With PET-OMAD-S+D3(BJ) (machine-learned potential), we obtain for Sr3CaSe4 [Cmmm] (-0.8% biaxial strain in the (001) plane) an energy relative to the unstrained cell of 1.089 meV/atom and a mean in-plane stress, positive in tension of -0.803 GPa.
With PET-OMAD-S (machine-learned potential), we obtain for LuZr [Cm, no. 8] (uniaxial strain ∥ [010]: -0.8%) an energy relative to the unstrained cell of 0.389 meV/atom and a uniaxial stress, positive in tension of -0.668 GPa.
With PET-OMat-S (machine-learned potential), we obtain for C<sub>2</sub>MoSi [P3m1, no. 156] (+1.6% isotropic strain within the (10-10) plane) an energy relative to the unstrained cell of 6.753 meV/atom and a mean in-plane stress, positive in tension of 5.772 GPa.
With PBE, we obtain for ordered In<sub>0.5</sub>Ga<sub>0.5</sub>P<sub>0.5</sub>As<sub>0.5</sub> [R3m, no. 160] ((0001) in-plane biaxial strain of +1%, no out-of-plane cell relaxation) an energy relative to the unstrained cell of 2.103 meV/atom and a mean in-plane stress, positive in tension of 1.395 GPa.